[ωB97M-V/C-PCM//B3LYP-D4] the aqueous cleavage of the Si-N bond of SiH(NH2)2-NHSiH3 (a cluster model of hydrogen-rich nitride or polysilazane) by water (helped by H3PO4), 3 further explicit waters, etchant at 1 mol/L, associative path (remark: this method missed its lab check; probably overstates the barrier, as another protonated group would leave first; ωB97M-V's Si-N barriers are far below those from measured etch rates): free energy of activation ΔG_act (25 °C, max. rise from reactants or any prior minimum, even off-path) = 80.6 kJ/mol, common logarithm of the transition-state theory (TST) rate per bond per second in 1 molar etchant at 25 °C = -1.3
[ωB97M-V/SMD//B3LYP-D4] first transition state in the aqueous cleavage of the Si-N bond of SiF2-NH in the ring SiF2NH(SiH2NH)2 (a cluster model of silicon nitride) by HF with H3O⁺, 3 further explicit waters, etchant at 1 mol/L, its parts already together, associative path; at this point: Si-F forms and H transfer: Wiberg bond order between the central Si and the leaving N = 0.79, IAO charge on the central Si atom = 1.98 e, intrinsic atomic orbital (IAO) charge of the departing nitrogen = -1.21 e, Wiberg bond order (WBO) of the forming silicon–fluorine bond = 0.04
[r²SCAN+rVV10] LaCl3(10-10), reaction La(CH3COO)* + 2 Cl* → La vacancy + LaCl2(CH3COO)(g) at a top La atom (originally bonded to 8 Cl), 1.96 nm² cell (remark: not checked against measurements): energy required for desorption of the etch product = 5.03 eV
[r²SCAN-D4//ωB97X-D3(BJ)] gas-phase DI channel e⁻ + P2H4 → 2e⁻ + PH2PH⁺ + H, parent molecule: diphosphane (remark: not checked against measurements): thermodynamic threshold (T = 0 K) = 11.20 eV